Calculated properties

Crystal  Space group  Functional  Result
MnO3S  R-3  r2SCAN+U  main component Vzz of the EFG tensor at Mn -2.94 ×10²¹ V/m²; electric field gradient asymmetry η at the manganese nucleus 0.77; size of the Mn NMR quadrupolar coupling CQ 23.4 MHz; highest pure quadrupole resonance frequency of manganese 6.44 MHz; main component Vzz of the EFG tensor at S -21.8 ×10²¹ V/m²; electric field gradient asymmetry η at the sulfur nucleus 0.01
Hf2V3Rh  R-3m  r²SCAN  main component Vzz of the EFG tensor at Hf -10.3 ×10²¹ V/m²; electric field gradient asymmetry η at the hafnium nucleus 0.00; size of the Hf NMR quadrupolar coupling CQ 837 MHz; highest pure quadrupole resonance frequency of hafnium 179 MHz; main component Vzz of the EFG tensor at V 0.97 ×10²¹ V/m²; electric field gradient asymmetry η at the vanadium nucleus 0.90
Ac2BiRb3Se6  C2/m  r2SCAN+rVV10  main component Vzz of the EFG tensor at Bi -5.56 ×10²¹ V/m²; electric field gradient asymmetry η at the bismuth nucleus 0.04; size of the Bi NMR quadrupolar coupling CQ 56.7 MHz; highest pure quadrupole resonance frequency of bismuth 9.45 MHz; main component Vzz of the EFG tensor at Ac 11.8 ×10²¹ V/m²; electric field gradient asymmetry η at the actinium nucleus 0.01
Ga3Ge2RhScY2  Amm2  r²SCAN  main component Vzz of the EFG tensor at Rh 3.61 ×10²¹ V/m²; electric field gradient asymmetry η at the rhodium nucleus 0.79; main component Vzz of the EFG tensor at Ge -10.4 ×10²¹ V/m²; electric field gradient asymmetry η at the germanium nucleus 0.16; size of the Ge NMR quadrupolar coupling CQ 49.5 MHz; highest pure quadrupole resonance frequency of germanium 8.23 MHz
La3Rh7Zn2  R-3m  r²SCAN  main component Vzz of the EFG tensor at Zn -7.71 ×10²¹ V/m²; electric field gradient asymmetry η at the zinc nucleus 0.00; size of the Zn NMR quadrupolar coupling CQ 22.7 MHz; highest pure quadrupole resonance frequency of zinc 6.82 MHz
NaGdRe4O16·4H2O  P-4n2  r²SCAN  main component Vzz of the EFG tensor at Na 0.36 ×10²¹ V/m²; electric field gradient asymmetry η at the sodium nucleus 0.00; size of the Na NMR quadrupolar coupling CQ 0.913 MHz; highest pure quadrupole resonance frequency of sodium 0.456 MHz; main component Vzz of the EFG tensor at Gd -9.65 ×10²¹ V/m²; electric field gradient asymmetry η at the gadolinium nucleus 0.62
Ruddlesden–Popper Ag2La2O10Ti3  -  r²SCAN  main component Vzz of the EFG tensor at Ag -4.20 ×10²¹ V/m²; electric field gradient asymmetry η at the silver nucleus 0.00; main component Vzz of the EFG tensor at La 2.38 ×10²¹ V/m²; electric field gradient asymmetry η at the lanthanum nucleus 0.00; size of the La NMR quadrupolar coupling CQ 11.8 MHz; highest pure quadrupole resonance frequency of lanthanum 2.54 MHz
CoGeTa4  P4/mcc  r²SCAN  main component Vzz of the EFG tensor at Ta 13.4 ×10²¹ V/m²; electric field gradient asymmetry η at the tantalum nucleus 0.51; size of the Ta NMR quadrupolar coupling CQ 1025 MHz; highest pure quadrupole resonance frequency of tantalum 214 MHz; main component Vzz of the EFG tensor at Co 4.99 ×10²¹ V/m²; electric field gradient asymmetry η at the cobalt nucleus 0.00
GaRu4Ti3  Pmmm  r²SCAN  main component Vzz of the EFG tensor at Ga 2.84 ×10²¹ V/m²; electric field gradient asymmetry η at the gallium nucleus 0.56; size of the Ga NMR quadrupolar coupling CQ 11.7 MHz; highest pure quadrupole resonance frequency of gallium 6.16 MHz
AsCu3S2Se2  C2  r²SCAN  main component Vzz of the EFG tensor at As 2.29 ×10²¹ V/m²; electric field gradient asymmetry η at the arsenic nucleus 0.81; size of the As NMR quadrupolar coupling CQ 17.2 MHz; highest pure quadrupole resonance frequency of arsenic 9.50 MHz; main component Vzz of the EFG tensor at Se 42.7 ×10²¹ V/m²; electric field gradient asymmetry η at the selenium nucleus 0.05
Fe2InSc  Pmma  r²SCAN  main component Vzz of the EFG tensor at Sc 2.03 ×10²¹ V/m²; electric field gradient asymmetry η at the scandium nucleus 0.90; size of the Sc NMR quadrupolar coupling CQ 10.8 MHz; highest pure quadrupole resonance frequency of scandium 2.11 MHz; main component Vzz of the EFG tensor at In 6.39 ×10²¹ V/m²; electric field gradient asymmetry η at the indium nucleus 0.29
Yb3Rh4Ge13  Pm-3n  r²SCAN  main component Vzz of the EFG tensor at Rh 3.25 ×10²¹ V/m²; electric field gradient asymmetry η at the rhodium nucleus 0.00
F6FeGeRb2  Immm  r2SCAN+U  main component Vzz of the EFG tensor at Ge -1.12 ×10²¹ V/m²; electric field gradient asymmetry η at the germanium nucleus 0.18; size of the Ge NMR quadrupolar coupling CQ 5.29 MHz; highest pure quadrupole resonance frequency of germanium 0.879 MHz
Pd6RhTa  I4/mmm  r²SCAN  main component Vzz of the EFG tensor at Ta -2.20 ×10²¹ V/m²; electric field gradient asymmetry η at the tantalum nucleus 0.00; size of the Ta NMR quadrupolar coupling CQ 169 MHz; highest pure quadrupole resonance frequency of tantalum 36.1 MHz; main component Vzz of the EFG tensor at Rh -3.90 ×10²¹ V/m²; electric field gradient asymmetry η at the rhodium nucleus 0.00
NiO3Sr  P63mc  r2SCAN+U  main component Vzz of the EFG tensor at Sr 6.85 ×10²¹ V/m²; electric field gradient asymmetry η at the strontium nucleus 0.00; size of the Sr NMR quadrupolar coupling CQ 50.5 MHz; highest pure quadrupole resonance frequency of strontium 8.42 MHz; main component Vzz of the EFG tensor at Ni 1.62 ×10²¹ V/m²; electric field gradient asymmetry η at the nickel nucleus 0.00
C10H8I3InO2  P-1  r2SCAN+rVV10  main component Vzz of the EFG tensor at In -15.2 ×10²¹ V/m²; electric field gradient asymmetry η at the indium nucleus 0.21; size of the In NMR quadrupolar coupling CQ 284 MHz; highest pure quadrupole resonance frequency of indium 47.1 MHz
Br6CrKSr  P-31c  r2SCAN+U+rVV10  main component Vzz of the EFG tensor at Br 25.1 ×10²¹ V/m²; electric field gradient asymmetry η at the bromine nucleus 0.37; size of the Br NMR quadrupolar coupling CQ 188 MHz; highest pure quadrupole resonance frequency of bromine 95.9 MHz
AlB6V2  P6/mmm  r²SCAN  main component Vzz of the EFG tensor at V 0.63 ×10²¹ V/m²; electric field gradient asymmetry η at the vanadium nucleus 0.00; size of the V NMR quadrupolar coupling CQ 0.788 MHz; highest pure quadrupole resonance frequency of vanadium 0.169 MHz; main component Vzz of the EFG tensor at Al 0.39 ×10²¹ V/m²; electric field gradient asymmetry η at the aluminum nucleus 0.00
FMn3O12Sr5  P63/m  r2SCAN+U  main component Vzz of the EFG tensor at Mn -1.07 ×10²¹ V/m²; electric field gradient asymmetry η at the manganese nucleus 0.24; size of the Mn NMR quadrupolar coupling CQ 8.56 MHz; highest pure quadrupole resonance frequency of manganese 2.54 MHz; main component Vzz of the EFG tensor at F -0.96 ×10²¹ V/m²; electric field gradient asymmetry η at the fluorine nucleus 0.00
LaIrPtGa5  Imm2  r²SCAN  main component Vzz of the EFG tensor at La 14.9 ×10²¹ V/m²; electric field gradient asymmetry η at the lanthanum nucleus 0.21; size of the La NMR quadrupolar coupling CQ 74.4 MHz; highest pure quadrupole resonance frequency of lanthanum 15.9 MHz
CFeSc  C2/m  r²SCAN  main component Vzz of the EFG tensor at C 0.92 ×10²¹ V/m²; electric field gradient asymmetry η at the carbon nucleus 0.10
Au2Ge4Pd2Sr3  Immm  r²SCAN  main component Vzz of the EFG tensor at Pd 10.5 ×10²¹ V/m²; electric field gradient asymmetry η at the palladium nucleus 0.39; size of the Pd NMR quadrupolar coupling CQ 167 MHz; highest pure quadrupole resonance frequency of palladium 48.8 MHz
CuSnSr  P-6m2  r²SCAN  main component Vzz of the EFG tensor at Sr -1.45 ×10²¹ V/m²; electric field gradient asymmetry η at the strontium nucleus 0.00; size of the Sr NMR quadrupolar coupling CQ 10.7 MHz; highest pure quadrupole resonance frequency of strontium 1.78 MHz; main component Vzz of the EFG tensor at Cu 7.32 ×10²¹ V/m²; electric field gradient asymmetry η at the copper nucleus 0.00
Ag4Au5Cu  P4/mmm  r²SCAN  main component Vzz of the EFG tensor at Cu -0.80 ×10²¹ V/m²; electric field gradient asymmetry η at the copper nucleus 0.00; size of the Cu NMR quadrupolar coupling CQ 4.27 MHz; highest pure quadrupole resonance frequency of copper 2.14 MHz
In2Rh3Zn2  C2/m  r²SCAN  main component Vzz of the EFG tensor at Zn -5.06 ×10²¹ V/m²; electric field gradient asymmetry η at the zinc nucleus 0.67; size of the Zn NMR quadrupolar coupling CQ 14.9 MHz; highest pure quadrupole resonance frequency of zinc 4.17 MHz; main component Vzz of the EFG tensor at In 10.6 ×10²¹ V/m²; electric field gradient asymmetry η at the indium nucleus 0.29
Sr2FeWO6  P21/c  r2SCAN+U  main component Vzz of the EFG tensor at Sr -3.70 ×10²¹ V/m²; electric field gradient asymmetry η at the strontium nucleus 0.57; size of the Sr NMR quadrupolar coupling CQ 27.3 MHz; highest pure quadrupole resonance frequency of strontium 4.42 MHz; main component Vzz of the EFG tensor at Fe 16.5 ×10²¹ V/m²; electric field gradient asymmetry η at the iron nucleus 0.22
FeIrS4  P21/c  r²SCAN  main component Vzz of the EFG tensor at Fe -2.93 ×10²¹ V/m²; electric field gradient asymmetry η at the iron nucleus 0.24
HfO6Rb2Sb2  C2/m  r2SCAN+rVV10  main component Vzz of the EFG tensor at Rb 5.80 ×10²¹ V/m²; electric field gradient asymmetry η at the rubidium nucleus 0.02; size of the Rb NMR quadrupolar coupling CQ 18.7 MHz; highest pure quadrupole resonance frequency of rubidium 9.36 MHz; main component Vzz of the EFG tensor at Hf 5.38 ×10²¹ V/m²; electric field gradient asymmetry η at the hafnium nucleus 0.09
Hf2Cu2Ga  P4/mbm  r²SCAN  main component Vzz of the EFG tensor at Hf -24.5 ×10²¹ V/m²; electric field gradient asymmetry η at the hafnium nucleus 0.42; size of the Hf NMR quadrupolar coupling CQ 2000 MHz; highest pure quadrupole resonance frequency of hafnium 421 MHz; main component Vzz of the EFG tensor at Cu -2.51 ×10²¹ V/m²; electric field gradient asymmetry η at the copper nucleus 0.97
As2HfTi2  P4/mbm  r²SCAN  main component Vzz of the EFG tensor at Hf -12.3 ×10²¹ V/m²; electric field gradient asymmetry η at the hafnium nucleus 0.00; size of the Hf NMR quadrupolar coupling CQ 999 MHz; highest pure quadrupole resonance frequency of hafnium 214 MHz; main component Vzz of the EFG tensor at Ti 2.98 ×10²¹ V/m²; electric field gradient asymmetry η at the titanium nucleus 0.77
Br8Ca3Na2  C2/m  r2SCAN+rVV10  main component Vzz of the EFG tensor at Na 0.33 ×10²¹ V/m²; electric field gradient asymmetry η at the sodium nucleus 0.27; size of the Na NMR quadrupolar coupling CQ 0.822 MHz; highest pure quadrupole resonance frequency of sodium 0.416 MHz
Sc6CoAl3  P21/m  r²SCAN  main component Vzz of the EFG tensor at Co -2.39 ×10²¹ V/m²; electric field gradient asymmetry η at the cobalt nucleus 0.43; size of the Co NMR quadrupolar coupling CQ 24.2 MHz; highest pure quadrupole resonance frequency of cobalt 5.09 MHz